First-principles data

- Mo diffusion along the (11-23)[1-100] symmetric tilt grain boundary in hcp Ru: r2SCAN meta-GGA (remark: this method missed its lab check; may depend on the cell's width) activation energy difference relative to bulk diffusion, along the easiest direction -2.57 eV, effective boundary activation energy with segregation, Q_gb + E_seg, minus the bulk activation energy (lowest-Q direction) -2.91 eV